Simulation summary

Crystal, Symmetry, Method, Result
CuCoGeS4, Imma, DFT-r2SCAN, Ge 4p orbital occupancy per atom 2.2; S 3p orbital occupancy per atom 4.6; DOS-weighted average of E − E_VBM over occupied S 3p states -3.84 eV
K3LaSb2O6, P-3m1, DFT-r2SCAN, Sb 5s orbital occupancy per atom 1.3; DOS-weighted average of E − E_VBM over occupied Sb 5s states -6.12 eV; Sb 5p orbital occupancy per atom 1.8; DOS-weighted average of E − E_VBM over occupied Sb 5p states -2.80 eV; O 2p orbital occupancy per atom 5.0; DOS-weighted average of E − E_VBM over occupied O 2p states -1.85 eV